We ran r²SCAN+D3(BJ) on monoclinic tetrathiafulvalene (C6H4S4) and found that its shortest distance from C to its first shell of neighbours is 1.080 Å and its longest distance from C to its first shell of neighbours is 1.352 Å. We ran DFT (r2SCAN) on Ca2Fe2Pb2C [C2/m] and found that its shortest distance from C to its first shell of neighbours is 1.743 Å and its longest distance from C to its first shell of neighbours is 1.743 Å. When C3 Cr2 Y2 [C2/m] is calculated with DFT (r2SCAN), the shortest distance from C to its first shell of neighbours is 1.880 Å and the longest distance from C to its first shell of neighbours is 1.978 Å. When C20H18 [C2] is calculated with r²SCAN+D3(BJ), the shortest distance from C to its first shell of neighbours is 1.082 Å and the longest distance from C to its first shell of neighbours is 1.508 Å. We ran DFT (r2SCAN) on C2 N1 Si3 W6 [P2] and found that its shortest distance from C to its first shell of neighbours is 2.171 Å and its longest distance from C to its first shell of neighbours is 2.191 Å. We ran r²SCAN+D3(BJ) on C5H6O2 [P2_1/c] and found that its shortest distance from C to its first shell of neighbours is 1.082 Å and its longest distance from C to its first shell of neighbours is 1.461 Å. We ran DFT (r2SCAN) on Pb5Si4C3 [Pm] and found that its shortest distance from C to its first shell of neighbours is 1.350 Å and its longest distance from C to its first shell of neighbours is 1.803 Å. When C13H10N4Te5 [C2] is calculated with HSE06+D3, the shortest distance from C to its first shell of neighbours is 1.082 Å and the longest distance from C to its first shell of neighbours is 1.418 Å. We ran HSE06+D3 on C6 F1 I2 N3 O6 [C2] (at 2 GPa) (remark: doubtful: two programs disagree under rVV10) and found that its shortest distance from C to its first shell of neighbours is 1.308 Å. When C1 N1 Ti2 [C2/m] is calculated with DFT (r2SCAN), the shortest distance from C to its first shell of neighbours is 2.127 Å and the longest distance from C to its first shell of neighbours is 2.149 Å. When C4H4N8O2 [P2_1/c] is calculated with r²SCAN+D3(BJ), the shortest distance from C to its first shell of neighbours is 1.074 Å and the longest distance from C to its first shell of neighbours is 1.417 Å. We ran DFT (PBEsol) on Ba5 C6 Y1 [C2/m] and found that its shortest distance from C to its first shell of neighbours is 2.359 Å and its longest distance from C to its first shell of neighbours is 2.447 Å.